Simulation summary

AsNO in #24, with the lattice vectors of PNO by PBEsol => calculated smallest direct gap 2.926 eV
Na3Nb2BiO9 in P-3m1 by HSE06 => calculated band gap 3.3 eV